Simulation summary

| Crystal | Symmetry | Theory | Remark | Energy of mixing from As2S3 and P2S3 in the P21/c structure [meV/atom] |
|---|---|---|---|---|
| As3PS6 | P2_1 | HISS+SOC | doubtful: it includes the strain energy of another functional's geometry | -0.607 |